1. cubic Al in Fm-3m, randomly distributed S_Al substitutional defects, 5.8 defects per 100 lattice sites: r²SCAN on PBEsol geometries (remark: many defects may have changed form on relaxing) approximate relative contribution of aluminum to the PDOS at E_F 91 %, approximate relative contribution of sulfur to the PDOS at E_F 9 %